[revPBE+D3] Tl₂O₃ [#206]: unit-cell parameter a = 10.708 Å [experiment: a = 10.59 Å (D5_3 (bixbyite type), diffraction)]